First-principles data

Q: What does LAK with a full core hole on r²SCAN geometries give for an O atom (neighbours Ga at 1.82 Å (which has 4 O), Zn at 1.96 Å (4 O), In at 2.05 Å (5 O)) in low-density amorphous InGaZnO4 (5.53 g/cm³) (defect-free, melt-quenched sample 2, broadened by 1 eV, energy scale aligned to the experimental peak of ZnO) (remark: such values missed their lab check; a learned potential made the glass)?
A: The O K-edge XANES onset energy at σ = 0.25 Mb is 532.24 eV, the O K-edge XAS centroid (528–548 eV) is 538.52 eV, the energy position of peak 1 of 3 in the O K-edge X-ray absorption near-edge structure is 535.1 eV, the energy position of oxygen K-edge XANES peak 2 of 3 is 538.2 eV and the energy of the 3rd of 3 peaks in the O K-edge XAS spectrum is 545.3 eV.

Q: What does rev-vdW-DF2 give for a 4-atom Zn cluster on the bare m-HfO2(-111) surface (before reaction with the surface) (remark: the same calculation in r2SCAN+rVV10 missed its lab check)?
A: The energy of the heaped or upright form less the flat-lying form is 0.00 eV.

Task: estimate the r²SCAN+rVV10 result for single Ru atom on freestanding 1T-HfSe2 monolayer with two Se vacancies at nearest sites on opposite faces (at the relaxed adatom position).
Answer: Bader effective charge of Ru, positive for electron loss -1.13 e, local magnetic moment on the Ru atom from Hirshfeld partitioning 0.00 Bohr magnetons, net spin magnetization 0 Bohr magnetons and minimum Ru–Hf separation 2.48 angstrom

Q: What does transition-state theory on PBE0-D3(BJ) give for the gas-phase reaction AsH2(NH2) → AsH + NH3 (remark: not checked against measurements; the products need a change of spin)?
A: The log10(k∞/s⁻¹) at 200 °C is -7.9, the log10(k∞/s⁻¹) at 300 °C is -4.2 and the log10(k∞/s⁻¹) at 400 °C is -1.5.

Task: estimate the HSE06//r²SCAN+rVV10 result for the reaction O(surface) + 2 HF(g) → 2 F(surface) + H2O(g) on MgO(100) from a bare start, with 11.4 O per nm² substituted, each by 2 F (1.41 nm² supercell) (remark: not checked against measurements; a rebuilt layer, which a real surface needn't reach; the slab may be too thin).
Answer: avg. reaction energy, zero to current coverage -2.05 eV and mean ΔE_rxn from 8.5 nm⁻² up to this coverage -1.59 eV

Task: estimate the HSE06 (partly with r²SCAN force constants) + T-matrix and Boltzmann transport result for interstitial H in BN [F-43m] (charge -1, no free-carrier scattering, 1e20 defects/cm³) (remark: the same calculation in r2SCAN missed its lab check on dopants that give free carriers; the defect's scattering is probably a little low).
Answer: average rate of phonon scattering by defects at 3 THz from bond-stiffness changes alone 0.15 ns⁻¹, average rate of phonon scattering by defects at 4 THz from bond-stiffness changes alone 0.51 ns⁻¹, average rate of phonon scattering by defects at 6 THz from bond-stiffness changes alone 3.5 ns⁻¹, average rate of phonon scattering by defects at 8 THz from bond-stiffness changes alone 21 ns⁻¹, average rate of phonon scattering by defects at 12 THz from bond-stiffness changes alone 170 ns⁻¹ and average rate of phonon scattering by defects at 16 THz from bond-stiffness changes alone 100 ns⁻¹

Q: What does CCSD(T)//ωB97X-D3(BJ) give for the gas-phase dissociative electron attachment e⁻ + SOF → SF⁻ + O (remark: not checked against measurements)?
A: The thermochemical onset at 0 K is 3.06 eV.

Q: What does DFT (r2SCAN) give for the asymmetric 35.4° grain boundary (1 -4 1)/(-11 -4 5) (Σ27) in L12 Al3Lu?
A: The area-normalized excess volume is 0.46 angstrom, the minimum Al-Al distance is 2.54 angstrom, the nearest-neighbour Al–Lu spacing (minimum) is 2.75 angstrom and the minimum Lu-Lu distance is 3.16 angstrom.